AgHg2GaTe4 (space group I-42m, No. 121) was studied in DFT (r2SCAN), where its frequency of the lowest Γ-point optical mode (negative values denote imaginary frequencies) equals 22.34 cm⁻¹.

V2Ni (space group Fmmm, No. 69) (under biaxial strain of +1% in the (010) plane) was studied in PET-OMat-S (machine-learned potential), where its frequency of the lowest Γ-point optical mode (negative values denote imaginary frequencies) equals 132.3 cm⁻¹.

In2S3 (space group R-3c) (-3% biaxial strain in the (11-20) plane, other dimensions held) was studied in hybrid DFT (HSE06), where its frequency of the lowest Γ-point optical mode (negative values denote imaginary frequencies) equals 65.71 cm⁻¹.

In3Al3Sb2As4 (space group P3m1, No. 156) (under an applied pressure of 4 GPa) was studied in PET-OMAD-S+D3(BJ) (machine-learned potential), where its frequency of the lowest Γ-point optical mode (negative values denote imaginary frequencies) equals 22.74 cm⁻¹.

Within DFT (PBEsol), Ag3SO4F (space group P-43m, No. 215) is found to have a frequency of the lowest Γ-point optical mode (negative values denote imaginary frequencies) of 30.39 cm⁻¹.

Experiment gives ZnS (cubic, F-43m) a thermal conductivity of 27 W/(m K) (single crystal, undoped). Experiment gives unstrained ZnS (cubic, F-43m) a thermal conductivity of 0.27 W/(cm K) (300 K). Experiment gives unstrained ZnS (zincblende, F-43m) a thermal conductivity of 26.4 W/(m K) (273 K, natural mineral). zinc-blende ZnS (space group F-43m) (-2% biaxial strain in the (111) plane) was studied in DFT (PBEsol), where its frequency of the lowest Γ-point optical mode (negative values denote imaginary frequencies) equals 289.9 cm⁻¹, its average lattice thermal conductivity at room temperature equals 44.24 W/(m·K), its κ_L (⊥ c, 300 K) equals 42.47 W/(m·K), its lattice contribution to the c-axis thermal conductivity at room temperature equals 47.79 W/(m·K) and its isotopically pure lattice thermal conductivity κ_pure at room temperature, averaged over x, y and z equals 51.80 W/(m·K).

Within PET-OMat-S (machine-learned potential), In4GaP2Sb3 (space group R3m, No. 160) (biaxially strained by +2.4% in the (0001) plane, cell otherwise fixed) is found to have a frequency of the lowest Γ-point optical mode (negative values denote imaginary frequencies) of 26.78 cm⁻¹.

Within hybrid DFT (HSE06), YNi4Sn (space group Cmmm, No. 65) is found to have a frequency of the lowest Γ-point optical mode (negative values denote imaginary frequencies) of 81.26 cm⁻¹.

Na2CuAsSe4 (space group I-42m) was studied in MACE-MPA-0 (machine-learned potential), where its frequency of the lowest Γ-point optical mode (negative values denote imaginary frequencies) equals 59.86 cm⁻¹.

Within DFT (PBEsol), Ti2Bi (space group I4/mmm) (+2% biaxial strain in the (100) plane) is found to have a frequency of the lowest Γ-point optical mode (negative values denote imaginary frequencies) of 61.59 cm⁻¹.

Within DFT (PBEsol), ordered Sc0.2In0.8N (space group I-4m2, No. 119) is found to have a frequency of the lowest Γ-point optical mode (negative values denote imaginary frequencies) of 74.75 cm⁻¹.

L12-ordered Ni3Co (biaxially strained by +2.4% in the (001) plane, cell otherwise fixed) was studied in PET-OMat-S (machine-learned potential), where its frequency of the lowest Γ-point optical mode (negative values denote imaginary frequencies) equals 175.5 cm⁻¹.

ordered Ge0.5Si2.5C (space group Amm2, No. 38) was studied in DFT (PBEsol), where its frequency of the lowest Γ-point optical mode (negative values denote imaginary frequencies) equals 69.48 cm⁻¹.

CoGe2 (space group Cmce) (+1.8% shear strain between [001] and [100]) was studied in DFT (r2SCAN), where its frequency of the lowest Γ-point optical mode (negative values denote imaginary frequencies) equals 116.5 cm⁻¹.

Within DFT (PBEsol), ScCd3AlO6 (space group R3m, No. 160) (keeping the ScZn3AlO6 lattice) is found to have a frequency of the lowest Γ-point optical mode (negative values denote imaginary frequencies) of -96.07 cm⁻¹.

Within HISS, InHCl (space group I4/mmm, No. 139) (under an applied pressure of 2 GPa) is found to have a frequency of the lowest Γ-point optical mode (negative values denote imaginary frequencies) of 32.59 cm⁻¹.